DFT results

| Compound | Space group | Method | Incompressibility [GPa] |
|---|---|---|---|
| AlCl6Cs2K | Fm-3m, cubic | PET-OMAD-S (machine-learned potential) | 20 |
| Sr2Cu2Ga | Immm | PET-OMAD-S (machine-learned potential) | 32 |
| ordered Mg0.4Zn0.6O | I-4m2, tetragonal | GGA-PBEsol | 135 |
| AgLiTi4 | P4/mmm, tetragonal | GGA-PBEsol | 64 |
| Br3ClCu2KTl | P1, triclinic | GGA-PBEsol | 12 |
| IrPtTi4 | P4/mmm, tetragonal | MACE-MPA-0 (machine-learned potential) | 199 |
| Ca2Ir3Si | R-3m, rhombohedral | GGA-PBEsol | 162 |
| AgPdY2 | Fm-3m, cubic | GGA-PBEsol | 87 |
| CaLiP | P-62m, hexagonal | PET-MAD-S 1.6+D3(BJ) (machine-learned potential) | 52 |
| RhIn2 | I4/mcm | SevenNet-0 (machine-learned potential) | 98 |
| AlHfIr2Y | I-4m2, tetragonal | MACE-MPA-0 (machine-learned potential) | 133 |
| CdK2Se4Si | I-42m, tetragonal | BEEF-vdW | 21 |